formula; theory; remark; work of separation [J/m²]
P-4m2 AlGaAs2 (100) [zincblende (110)] covered by P63/mmc PdTe (10-10), coincidence cell 3; r²SCAN+rVV10; this method failed a lab check: work of separation; 0.652
P63/mmc LiNbO2 (0001) covered by I4/mmm TiAl3 (101); r²SCAN+rVV10; this method failed a lab check: work of separation; 0.711